DFT results

- c-indium oxide, gallium-nitrogen pair (Ga_{In}–N_{O}), defect charge -1, C1 point symmetry: PBEsol at r2SCAN's lattice bond length N-Ga (at the defect) 1.976 Å